Computed values

hexagonal LuAgSi (P-62m) / r2SCAN / superconducting temperature at other mu star (0.10) 0.00 K / superconducting temperature at other mu star (0.16) 0.00 K
tetragonal BaZnIn2Sn (I4mm) / r2SCAN / superconducting temperature at other mu star (0.10) 0.00 K / superconducting temperature at other mu star (0.16) 0.00 K